Simulation summary

Task: estimate the DFT (r2SCAN) result for bismuth lanthanum niobium oxide glass (Bi₀.₆La₀.₂₅Nb₀.₁₅O₁.₆₅) (remark: a learned potential made the glass).
Answer: low-frequency dielectric constant 25.734

Q: What does r2SCAN with spin–orbit coupling give for hexagonal Co₂Y₂Te in P6₃/mmc, No. 194?
A: The MAE per unit volume is -0.011 MJ/m³ and the E_MAE is -0.0040 meV per magnetic atom.

Q: What does DFT (r2SCAN) give for orthorhombic FeBON in Pmc2₁, No. 26?
A: The N NQCC (absolute value) is 0.589 MHz and the highest nuclear quadrupole resonance frequency of nitrogen is 0.467 MHz.

Q: What does r2SCAN with spin–orbit coupling give for tetragonal PtVNb₂ in P4₂/mmc, No. 131?
A: The m_orb(V) for M ∥ c is 0.009 Bohr magnetons.